Computed values

Q: What does harmonic transition-state theory on RPBE//rev-vdW-DF2 give for CH3CH2I(ad) → CH2CH2I(ad) + H(ad) on Cp/Rh(111) (Cp precoverage 1.9 × 10¹⁴ cm⁻²) (1.57 nm² surface supercell) (remark: an adsorbed state may be short-lived; only an estimate, as no saddle converged; further bonds break past the saddle)?
A: The log10 of the backward rate constant in s⁻¹ (300 °C, per site at unit coverages) is 6.8.

Q: What does RPBE ΔSCF on r2SCAN+rVV10 geometries give for a surface Cu atom (bonded to 9 Cu, and to O of the adsorbate; 0.1 Å above the adsorbate-free surface's top heavy atom; one of 3 alike) beside intact adsorbed Ti(OiPr)4 on bare Cu(111) slab (surface coverage 0.67 nm⁻²) (remark: its lab check passed, but had no case like this)?
A: The core-level Cu 2p3/2 binding energy (from the Fermi level, calibrated to one measured line) is 932.54 eV and the core-level Cu 2p3/2 binding-energy shift (relative to the substrate's own line) is -0.27 eV.